Compound	Space group	Case	Theory	Remark	Result
monoclinic InGa5PAs5	P2	Cd incorporated on the Ga sublattice (site 2 of 3), 1 out of 10	LDA	doubtful	total magnetization of the cell 0.003 μB; largest atomic spin magnetic moment 0.000 μB
(1 1 0) tetragonal Ti4IrAu surface	P4/mmm	thickness t = 4.3 Å	LDA	doubtful: it includes the strain energy of another functional's geometry	γ_surf 2.48 J/m2